DFT results

Formula  Symmetry  Case  Theory  Effective mass of electrons [m_e]
SrAg2SiS3Se  P1  -  HSE12  0.26
AgZnGaS3  Cm  -  HLE17  0.25
Mg2Al2Se5 (magnesium aluminum selenide)  P-3m1  sheared by +4.5% between the [1-100] and [0001] axes  rev-vdW-DF2  0.17
SnH3Cl  Cmc21  -  revTPSS  0.54